Experiment gives Cu2HgGeTe4 (I-42m) a density of 6.783 g/cm³ (stannite, 300 K, X-ray). We ran HSEsol on stannite Cu2HgGeTe4 and found that its theoretical direct band gap is 0.45 eV, its theoretical band gap including spin-orbit coupling is 0.17 eV and its density ρ is 6.81 g/cm^3.
We ran HSE on InCl3 (P63/mmc) and found that its theoretical direct band gap is 4.34 eV and its theoretical band gap including spin-orbit coupling is 4.27 eV.
When BiZrO4 (P-1) is calculated with HSE, the theoretical direct band gap is 2.26 eV and the theoretical band gap including spin-orbit coupling is 2.26 eV.
Measurements on SrS (Fm-3m) find a smallest direct gap of 4.83 eV (NaCl type, single crystal, 2 K, direct gap at X point). We ran r2SCAN+rVV10 on B1 SrS and found that its theoretical direct band gap is 3.33 eV.